How well do first-principles methods describe cubic Laves phase CaPt2?

Lattice constant a
- lab: 7.614 Å (MgCu2 type)
- calculated, DFT (r2SCAN): 7.66 Å
- calculated, DFT (PBEsol): 7.603 Å
- calculated, DFT (PBE): 7.71 Å